DFT results

r2SCAN+rVV10 and HSE06 gives tetragonal AgInMn<sub>2</sub>Se<sub>4</sub> (I-42m) a static k value of 9.
r²SCAN predicts that paraelectric barium aluminum oxide has a static k value of 13.
r²SCAN gives rhombohedral Ca<sub>2</sub>SSe (R-3m) a static k value of 11.
r2SCAN+U and HSE06 predicts that NH4NaMnP2O7·3H2O (Cc) has a static k value of 7.
r2SCAN and r2SCAN+rVV10 gives monoclinic Ag<sub>2</sub>STe<sub>3</sub>Y<sub>2</sub> (Cm) a static k value of 19.
r²SCAN gives K2TiSi3O9 (R3) a static k value of 10.
r2SCAN+U and HSE06 gives CrPO4 (Imma) a static k value of 6.
r²SCAN predicts that rhombohedral B<sub>6</sub>GaO<sub>18</sub>Sr<sub>6</sub>Y (R-3) has a static k value of 10.
r²SCAN gives orthorhombic AsPSnZn (I2<sub>1</sub>2<sub>1</sub>2<sub>1</sub>) a static k value of 14.
r2SCAN and r2SCAN+rVV10 predicts that monoclinic O<sub>8</sub>PdS<sub>2</sub> (C2/m) has a static k value of 7.
r²SCAN predicts that orthorhombic BiCuO<sub>3</sub> (Pnma) has a static k value of 16.
r2SCAN+U and HSE06 gives tetragonal CrLuO<sub>4</sub> (I4<sub>1</sub>22) a static k value of 15.
r²SCAN gives tetragonal AsCa<sub>4</sub>OSb (I4mm) a static k value of 18.
r2SCAN and r2SCAN+rVV10 predicts that triclinic F<sub>2</sub>O<sub>2</sub>Pd (P-1) has a static k value of 9.
r²SCAN predicts that Mg4P6N12S (I-43m) has a static k value of 7.
In experiments on SrCO3 (strontianite, Pnma), the static permittivity is 8.85 (at 1 MHz). r²SCAN predicts that SrCO3 (P21/m) has a static k value of 7.